Calculated properties

compound  symmetry  system  method  remark  A_iso(¹⁷⁷Hf) [MHz]  ¹⁷⁷Hf dipolar HFC A_dip (A∥ = A_iso + 2A_dip) [MHz]
monoclinic hafnium(IV) oxide  P21/c, No. 14  scandium replacing hafnium next to nitrogen replacing oxygen, charge +1, spin 1/2, on the O site with 3 Hf at a mean 2.08 Å, about C1 symmetry, nucleus: Hf with 6 O at 2.05 to 2.24 Å and 1 N at 2.22 Å, 2.22 Å from the atom with the most spin  DD-PBE0 on HSE06 geometries  the isotropic part lacks core polarization  -18.4  -0.93